DFT results

HSE06 hybrid DFT run on rhombohedral barium metatitanate [#160], point defect Nb_Ba finished: closest niobium–oxygen distance, charge state +3 = 1.91 angstrom, Nb dopant offset from the lattice site at q = +3 = 1.04 angstrom, closest niobium–oxygen distance, charge state +2 = 1.96 angstrom, Nb dopant offset from the lattice site at q = +2 = 0.99 angstrom, closest niobium–oxygen distance, charge state +1 = 1.96 angstrom, Nb dopant offset from the lattice site at q = +1 = 1.10 angstrom